Computed values

| formula | system | theory | remark | result |
|---|---|---|---|---|
| Ru(OH) adsorbate on Ru(10-15) | - | RPBE//rev-vdW-DF2 | the same calculation in rev-vdW-DF2 missed its lab check | formation energy referenced to solid Ru and gas-phase H2O and H2 -0.10 eV |
| magnesium-doped wurtzite BeO (50% of cation sites) | σ = 0, single SQS configuration, Be24Mg24O48 | PBEsol | not checked against measurements | lattice parameter a 3.051 angstrom; unit-cell dimension along the c axis 4.548 angstrom |
| a single Rh adatom at an A step (with a square microfacet), with Sn in every second site of its edge, of Rh(111) | - | transition-state theory on r²SCAN+rVV10 with PBEsol's prefactor | this method missed its lab check on barriers; the slab's magnetism may be an artefact; the added element's arrangement is assumed | rate constant k(25 °C) per path for terrace hops 4.7e+10 s⁻¹ |
| the gas-phase dissociative ionization e⁻ + HfCl(NH3) → Hf(NH3) + Cl⁺ + 2 e⁻ | - | CCSD(T)//ωB97X-D3(BJ) | not checked against measurements | 0 K thermochemical limit for the reaction 18.49 eV |